{"compound": "CrTiHfN3", "space_group": "P3m1", "system": "-2.4% uniaxial strain along [0001]", "method": "GGA-PBEsol", "density of states within about 0.4 eV of the Fermi energy [states/eV per atom]": 0.332, "maximum spin magnetic moment on a single atom [Bohr magnetons]": 1.919, "strain energy Es [meV atom⁻¹]": 6.017, "uniaxial stress (+ tensile, − compressive) [GPa]": -7.538}
{"compound": "eta-Zn2Mg", "space_group": "P63/mmc, hexagonal", "method": "revTPSS", "remark": "doubtful", "density of states within about 0.4 eV of the Fermi energy [states/eV per atom]": 0.268}
{"compound": "niobium titanium vanadium oxide (Nb2TiVO8)", "space_group": "Cm, monoclinic", "system": "(001)-plane biaxial strain: -2.4%, cell clamped out of plane", "method": "GGA-PBEsol", "density of states within about 0.4 eV of the Fermi energy [states/eV per atom]": 0.368, "spin polarization around the Fermi energy [%]": 64.61, "maximum spin magnetic moment on a single atom [Bohr magnetons]": 1.161, "strain energy Es [meV atom⁻¹]": 19.30, "average in-plane normal stress (+ tensile, − compressive) [GPa]": -10.93}
{"compound": "hafnium zirconium niobium selenide (HfZr2NbSe8)", "space_group": "Pmm2, orthorhombic", "method": "AM05", "remark": "doubtful", "density of states within about 0.4 eV of the Fermi energy [states/eV per atom]": 0.384}
{"compound": "tin germanide (Sn5Ge11)", "space_group": "Pmm2, orthorhombic", "system": "(010)-plane biaxial strain: +1.5%, cell clamped out of plane", "method": "r2SCAN meta-GGA", "density of states within about 0.4 eV of the Fermi energy [states/eV per atom]": 0.050}
{"compound": "hafnium zirconium tantalum nitride (Hf2Zr3TaN6)", "space_group": "P3m1, trigonal", "method": "SCAN", "density of states within about 0.4 eV of the Fermi energy [states/eV per atom]": 0.274}
{"compound": "tungsten nitride (W3N8)", "space_group": "Cmmm, orthorhombic", "system": "(100)-plane biaxial strain: +1%, cell clamped out of plane", "method": "rev-vdW-DF2", "density of states within about 0.4 eV of the Fermi energy [states/eV per atom]": 0.762}
{"compound": "molybdenum iron phosphide (MoFeP)", "space_group": "Pnma, orthorhombic", "system": "+0.5% [001] uniaxial strain", "method": "GGA-PBEsol", "density of states within about 0.4 eV of the Fermi energy [states/eV per atom]": 0.810, "strain energy Es [meV atom⁻¹]": 0.342, "uniaxial stress (+ tensile, − compressive) [GPa]": 2.042}